Calculated properties

Within DFT-PBEsol, NaPbTiBiO6 (F-43m) (remark: doubtful) is found to have a hole mass (harmonic mean over directions) of 1.612 m_e.
Within SevenNet-l3i5 (machine-learned potential), Ti6IrCu (Pm-3) (remark: without LO-TO splitting) is found to have a highest zone-center phonon of 288 cm-1.
Sn3Te4 (R-3m, no. 166) (+1.5% biaxial strain in the (0001) plane, other dimensions held) was studied in r2SCAN+rVV10, where its density of states within about 0.2 eV of the Fermi level equals 0.203 states/eV per atom, its energy relative to the unstrained cell equals 4.324 meV/atom and its mean in-plane stress, positive in tension equals 1.385 GPa.
Within GFN1-xTB (tight binding), InGa4AlP6 (Pmm2, no. 25) (+1% uniaxial strain along [001]) is found to have an energy relative to the unstrained cell of 0.487 meV/atom and a uniaxial stress, positive in tension of 0.690 GPa.
Within DFT (LDA), SnSi5 (P-3m1, no. 164) is found to have a density of states within about 0.4 eV of the Fermi level of 0.176 states/eV per atom.
Within DFT (r2SCAN), BeHg2ZnTe4 (R3m, no. 160) is found to have a formation energy of -0.3 eV/atom.
CsNa2TaSe3O (Cm, no. 8) was studied in DFT-PBEsol, where its computed band gap equals 2.5 eV.
Within rev-vdW-DF2, Se3Te2 (Cc) (+1.2% biaxial strain in the (001) plane) is found to have a hole mass (harmonic mean over directions) of 0.825 m_e, an energy relative to the unstrained cell of 0.210 meV/atom and a mean in-plane stress, positive in tension of 0.128 GPa.
LuMgSn2 (P4/nmm, no. 129) was studied in hybrid DFT (HSE06), where its bulk modulus equals 59 GPa.
Within DFT (r2SCAN), Al9Tl3N2 (P-3m1, no. 164) is found to have a volume of 18 Å³/atom.
Within OFR2, In4N2PSb (R3m, no. 160) is found to have a density of states within about 0.2 eV of the Fermi level of 0.205 states/eV per atom.
Within DFT-PBEsol, Mg4In3Sn (P4/mmm) (on the lattice of Mg4In3Ga) (remark: doubtful) is found to have a density of states within about 0.2 eV of the Fermi level of 0.393 states/eV per atom.